Computed values

Task: estimate the MACE-MPA-0 (machine-learned potential) result for RhIr5Al6 (space group P4/mmm).
Answer: isotropic shear modulus μ (Hill approximation) 109.4 GPa, isotropic Young's modulus in the Voigt–Reuss–Hill (VRH) scheme 286.9 GPa, elastic stiffness constant C$_{11}$ 368.0 GPa, elastic stiffness constant C$_{12}$ 195.5 GPa, elastic stiffness constant C$_{13}$ 198.2 GPa and elastic stiffness constant C$_{33}$ 357.1 GPa

Task: estimate the SevenNet-l3i5 (machine-learned potential) result for a nanosheet of GeAsSe.
Answer: lowest optical-branch frequency at the BZ center (negative for an imaginary mode) 20.96 cm^-1

Q: What does PBEsol0 give for tetragonal barium titanate (+1.6% equibiaxial strain in (110), other strain components zero)?
A: The calculated E$_{gap}$ is 3.89 eV.
Measurements on unstrained BaTiO3 (tetragonal, P4mm) find a band gap of 3.3 eV.

Q: What does PET-MAD-S 1.6 (machine-learned potential) give for Co$_2$Pt$_3$Si$_{10}$ (space group I4/mmm) (under 4.5 GPa pressure)?
A: The V/N is 14.1 A^3/atom.